Cl-terminated Si(100)-(2×1) (one Cl per dimer atom), one impact of a neutral 50 eV Xe atom, incident along the surface normal, aim point 0.1 Å from the topmost Si, trajectory 0.75 Å from Cl (1.9 Å above the top) and 0.10 Å from a top Si, T = 0 K, at peak force on the projectile by r2SCAN (remark: not checked against measurements; one trajectory, not a mean) → P.E. w.r.t. the resting slab and a non-interacting projectile 11.40 eV